Calculated properties

| Compound | Symmetry | System | Functional | Remark | Photon energy at which absorption reaches 1 per μm [eV] |
|---|---|---|---|---|---|
| Mg5Cd24SnSe30 | C2 | gap: own, wavelength: 589, thickness: 500 | r2SCAN with independent particles and HSEsol's gap, where absorption reaches 1 per μm | by direct transitions alone, 0.29 eV above the indirect gap | 1.20 |